{"formula": "Zr2Ti3VO2", "sg": "Imm2", "case": "-3.6% uniaxial strain along [010], other dimensions held", "xc": "DFT-r2SCAN", "DOS within ~0.2 eV of E_F [states/eV per atom]": 0.568, "strain energy E_s [meV per atom]": 17.56, "longitudinal stress in uniaxial tension (+) or compression (−) [GPa]": -11.12}
{"formula": "V3S2", "sg": "I4/mmm", "case": "at 1.5 GPa", "xc": "DFT (LDA)", "DOS within ~0.2 eV of E_F [states/eV per atom]": 0.696}
{"formula": "Sr2Mn2OTe2F2", "sg": "I4/mmm", "case": "on the lattice of Sr2Mn2OSe2F2", "xc": "DFT-PBEsol", "DOS within ~0.2 eV of E_F [states/eV per atom]": 0.203, "highest spin magnetic moment among all atomic sites [μ_B]": 3.532}
{"formula": "LuPb", "sg": "Cmcm", "case": "on the lattice of ScPb", "xc": "HISS", "DOS within ~0.2 eV of E_F [states/eV per atom]": 0.350, "average Fermi velocity [10⁵ m/s]": 7.018}